Computed values

| Compound | Symmetry | System | experiment | Functional | Remark | Result |
|---|---|---|---|---|---|---|
| Zn2BeMgTe4 | P3m1, No. 156 | neutral V_Te (next to 3 Mg and 1 Zn), simulation box of 32 atoms | - | r²SCAN | - | calculated largest Eg near the Fermi energy 1.691 eV; calculated gap between the highest occupied and lowest unoccupied levels 1.691 eV |
| ordered In0.75Al0.25As | Pm, No. 6 | Ge_Al (site 1 of 2), on 1 of 4 sublattice sites | - | HSE | doubtful | calculated largest Eg near the Fermi energy 0.311 eV |
| RhCuF6 | R-3, No. 148 | neutral H_i, simulation box of 32 atoms | - | HSE | doubtful | calculated largest Eg near the Fermi energy 1.673 eV |
| Bi4Sb2SeTe8 | P3m1, No. 156 | - | - | DSH | - | calculated largest Eg near the Fermi energy 0.503 eV; calculated gap between the highest occupied and lowest unoccupied levels 0.503 eV |
| ScY₃O₆ | R3̄, no. 148 | manganese on the yttrium site, 16.7% Mn | - | DSH | - | calculated largest Eg near the Fermi energy 5.332 eV; calculated gap between the highest occupied and lowest unoccupied levels 5.332 eV; total magnetic moment per cell 4 μB; maximum site-projected spin moment 3.655 μB |
| Al5Ga2InN8 | Pmm2, No. 25 | neutral V_Al (site 4 of 4), simulation box of 32 atoms | - | HSE | - | calculated largest Eg near the Fermi energy 2.667 eV; calculated gap between the highest occupied and lowest unoccupied levels 0.000 eV |
| Ga3InPAs3 | Pmm2, No. 25 | - | - | WC | - | calculated largest Eg near the Fermi energy 0.376 eV; calculated gap between the highest occupied and lowest unoccupied levels 0.376 eV |
| SrIr2P2 | P32 | - | - | HSE | - | calculated largest Eg near the Fermi energy 0.673 eV; calculated gap between the highest occupied and lowest unoccupied levels 0.673 eV |
| wurtzite-stannite HgCu2SiSe4 | - | - | - | HSE | - | calculated largest Eg near the Fermi energy 1.052 eV; calculated gap between the highest occupied and lowest unoccupied levels 1.052 eV |
| TlBa2KI6 | R3, No. 146 | neutral V_I (site 1 of 2), simulation box of 30 atoms | - | DSH | - | calculated largest Eg near the Fermi energy 3.176 eV; calculated gap between the highest occupied and lowest unoccupied levels 1.981 eV; total magnetic moment per cell 1 μB; maximum site-projected spin moment 0.221 μB |
| cotunnite-type CaF2 | - | - | CaF2 (Fm-3m): band gap = 12.0 eV (approximate value) | HSE | - | calculated largest Eg near the Fermi energy 9.834 eV; calculated gap between the highest occupied and lowest unoccupied levels 9.834 eV |
| FrCdCl3 | Pm-3m | Zn substituting for Cd, 1 in 8 | - | HSEsol | - | calculated largest Eg near the Fermi energy 2.893 eV; calculated gap between the highest occupied and lowest unoccupied levels 2.893 eV |
| Al2MgSe4 | P-42m, No. 111 | Ga_Al, on 1 of 8 sublattice sites | - | HSE | - | calculated largest Eg near the Fermi energy 2.883 eV; calculated gap between the highest occupied and lowest unoccupied levels 2.883 eV |
| SnNiCu2O4 | P2/m, No. 10 | Co_Cu (site 2 of 2), doped with 12.5% cobalt | - | PBE0 | - | calculated largest Eg near the Fermi energy 1.806 eV; calculated gap between the highest occupied and lowest unoccupied levels 1.806 eV; total magnetic moment per cell 10 μB; maximum site-projected spin moment 2.003 μB |
| chalcopyrite GaCuS2 | - | Nb_Cu, on 1 of 10 sublattice sites | undoped GaCuS2 (chalcopyrite, I-42d): band gap = 2.5 eV (298 K) | HSE | - | calculated largest Eg near the Fermi energy 1.530 eV; calculated gap between the highest occupied and lowest unoccupied levels 0.368 eV |
| tetragonal WO3 | P4/ncc, No. 130 | Cd_W, on 1 of 8 sublattice sites | WO3 (P21/c): band gap = 2.6 eV (n-type) | DD-r2SCANH | doubtful: the run may have ended in a false, metastable or unconverged electronic or spin state | calculated largest Eg near the Fermi energy 0.890 eV; calculated gap between the highest occupied and lowest unoccupied levels 0.000 eV; total magnetic moment per cell 2 μB |